Computed values

Compound & Space group & experiment & Method & Band center of the strongest IR absorption [cm-1] & Integrated intensity of the strongest infrared absorption band [km/mol] & Total infrared absorption intensity [km/mol] & Largest ω$_{LO}$ among the polar modes [cm-1] \\
\hline
zinc-blende GaN & F-43m & zone-centre LO phonon 92.1 meV (zinc blende, single crystal, 300 K) & r²SCAN & 546 & 1792 & 1792 & 734 \\
CuMg$_{2}$Ba$_{2}$P$_{3}$ & P6$_{3}$/mmc & - & r²SCAN & 303 & 1515 & 3811 & 368 \\
VCa$_{5}$N$_{5}$ & Pbcm & - & r²SCAN & 678 & 2084 & 12249 & 820 \\
monoclinic NiMg$_{2}$H$_{4}$ & - & - & r²SCAN & 1721 & 901 & 4446 & 1813 \\
wollastonite-2M (CaSiO$_{3}$) & - & - & r²SCAN & 954 & 360 & 3426 & 1135 \\
Ba2CrNbO6 & Fm-3m & - & r2SCAN+U and HSE06 & 303 & 10509 & 14088 & 706 \\
ZnSrOSe & P6$_{3}$mc & - & r²SCAN & 327 & 690 & 1621 & 603 \\
IrSc$_{6}$O$_{12}$ & R-3 & - & r2SCAN and HSE06 & 463 & 5732 & 25494 & 770 \\